Computed values

With r²SCAN on r²SCAN+rVV10 geometries, we obtain for a C atom (in C8H21HfO4; bonded to 2 H, O and C; C-O 1.42 Å, C-C 1.51 Å; one of 3 alike) of reacted Hf(OEt)4 (turned into C8H21HfO4 (with H from the slab, on O)) on α-cristobalite SiO<sub>2</sub>(101) surface with 4.9 single silanol groups per nm² (surface coverage 0.61 nm⁻²) (remark: other products may be lower) a ground-state QTAIM charge of C of 0.53 e, a Bader charge of C with the core hole (hole charge included) of -0.56 e, a Bader electrons gained by the adsorbate upon core-hole creation (overestimates the charge transfer) of 0.07 and a full span of initial-state C 1s XPS shifts within the set of like atoms (highest − lowest) of 0.24 eV.

Calculations on the dissociation of aqueous [La(HO<sub>2</sub>)(H<sub>2</sub>O)<sub>7</sub>]²⁺ into [La(HO<sub>2</sub>)(OH)(H<sub>2</sub>O)<sub>6</sub>]⁺ and H⁺ (ligand, in any protonation state: peroxide) with r²SCAN-D4/SMD//B3LYP-D4 with 12 explicit outer waters (remark: the same calculation in ωB97M-V/SMD missed its lab check; the method's mean absolute error on like measurements is 2.6 log units) yield an ionisation constant pKa at 25 °C of 6.9.

With PBE0-D3(BJ)/SMD//B3LYP-D4, we obtain for the cleavage of the Ge-H bond in GeH(GeH<sub>3</sub>)<sub>2</sub>-H (Ge cluster model) by aqueous HF<sub>2</sub>⁻ (2 extra explicit H2O, [etchant] = 1 M, direct route, no adduct) (remark: this method missed its lab check; the change with temperature is unreliable; ωB97M-V's barriers for Ge and SiGe are far above those from measured etch rates) a log10 of the Eyring rate constant per bond (s⁻¹) at 80 °C and 1 M etchant of -7.9.

Calculations on surface-bound Al(C<sub>2</sub>H<sub>5</sub>) on aluminum-terminated Al<sub>3</sub>Ti(110) with rev-vdW-DF2 yield a minimum adsorbate–surface Al–Ti distance of 2.57 angstrom, a nearest-neighbour distance from adsorbate Al to surface Al of 2.91 angstrom, a d(Al–C) in the adsorbate of 1.98 angstrom, a d(C–H) in the adsorbate of 1.10 angstrom and a d(C–C) in the adsorbate of 1.54 angstrom.

With rev-vdW-DF2//r²SCAN+rVV10, we obtain for the reaction SiH3* + H* → SiH2* + H2(g) (elimination from an adsorbed fragment; the group's H leaves with the other site's H, and its Si atom bonds to that site) at two neighbouring atoms of a step's edge (C-SiH3 and C-H) on otherwise H-covered 4H-SiC(0001) with bilayer steps (2.62 nm² cell) (remark: not checked against measurements) an energy of reaction to the separated products of 2.26 eV, a surface reaction energy excluding product desorption of 2.20 eV and a product desorption energy of 0.06 eV.

With ωB97M-V/SMD//B3LYP-D4 with no outer waters, we obtain for the [Co(C<sub>2</sub>H<sub>8</sub>N<sub>2</sub>)(H<sub>2</sub>O)<sub>4</sub>]²⁺ complex in water (octahedral, quartet, ligand bound by 2 amine N; ligand, in any protonation state: ethylenediamine) a highest occupied MO energy of -9.586 eV, an energy of the lowest unoccupied molecular orbital (which may be diffuse) of 0.476 eV, a ΔE<sub>solv</sub> (continuum model) of -849.4 kJ mol⁻¹ and a dipole moment μ about the centre of mass of 5.99 D.

Calculations on the SiH<sub>3</sub>N(CH<sub>3</sub>)<sub>2</sub>* ⟶ SiH<sub>2</sub>N(CH<sub>3</sub>)<sub>2</sub>* + H* dissociation on the mixed Ru/Si-terminated (110) facet of RuSi (CsCl type) with RPBE//rev-vdW-DF2 (remark: the saddle has no imaginary mode on a rigid slab; it probably has a faster way to split) yield an E<sub>TS</sub> − E<sub>IS</sub>, with the adsorbed reactant as initial state of 0.16 eV and a transition-state level on the energy profile, with the gas-phase reactant as zero of -0.73 eV.

With scalar-relativistic r²SCAN, we obtain for the hydrogen–mercury neutral-atom pair in isolation (energetically most favorable electronic state identified) a highest occupied molecular orbital energy at a separation of 1.3 Å of -4.34 eV, a highest occupied molecular orbital energy at a separation of 1.4 Å of -4.55 eV, a highest occupied molecular orbital energy at a separation of 1.5 Å of -4.75 eV and a highest occupied molecular orbital energy at a separation of 1.6 Å of -4.94 eV.

With scalar-relativistic r²SCAN, we obtain for the carbon–zirconium neutral-atom pair in isolation (spin treatment: unrestricted, state: lowest found) a S² expectation value at an internuclear distance of 0.9 Å of 2.00, a S² expectation value at an internuclear distance of 1 Å of 2.00, a S² expectation value at an internuclear distance of 1.1 Å of 0.21, a S² expectation value at an internuclear distance of 1.2 Å of 0.00, a S² expectation value at an internuclear distance of 1.3 Å of 0.00 and a S² expectation value at an internuclear distance of 1.4 Å of 0.00.

With r²SCAN on r²SCAN+rVV10 geometries, we obtain for an O atom (in C5HF6O2, which has no bond to the surface; bonded to C; accepting an H bond from N; one of 2 alike) of reacted hexafluoroacetylacetone (enol) (split into C5HF6O2 (with no bond to the surface) and H (on N)) on amorphous Si<sub>3</sub>N<sub>4</sub> with NH<sub>2</sub> and NH surface densities of 4.3 and 4.3 nm⁻², respectively (surface coverage 0.86 nm⁻²) (remark: one small patch, and a learned potential made the glass; the surface is metastable, as it has a lower form; other products may be lower) a ground-state QTAIM charge of O of -1.19 e, a Bader charge of O with the core hole (hole charge included) of -0.72 e, a Bader electrons gained by the adsorbate upon core-hole creation (overestimates the charge transfer) of 0.09 and a full span of initial-state O 1s XPS shifts within the set of like atoms (highest − lowest) of 0.12 eV.

Calculations on a Ga atom (bonded to 4 O at 1.81 to 1.89 Å) (the highest in coupling of 3 such) in amorphous In-Ga-O with In:Ga = 1:2 (defect-free quenched configuration #2) with r²SCAN with semicore states (remark: such values missed their lab check; a learned potential made the glass; the sign means little, as η is near 1) yield a gallium-71 quadrupolar coupling C_Q of -11.1 MHz.

With DFT-LDA, we obtain for a SrTiO<sub>3</sub>/BaTiO<sub>3</sub> superlattice (perovskite structure, (110) orientation) (1 and 1 cation planes in turn, stress-free, space group Pm, pseudocubic axes a ≤ b) (remark: not checked against measurements; omits the quantum motion that keeps real SrTiO3 non-polar) an average polar displacement of Ti along a of 0.060 angstrom, a site-averaged Ti polar displacement δ<sub>b</sub> of 0.060 angstrom and an avg. Ti polar shift ∥ c of 0.020 angstrom.